Gd₀.₃₇₅Y₀.₆₂₅VO₄ [I4₁/amd], random-alloy phase
functional: r2SCAN
V/N: 13.5 Å3/atom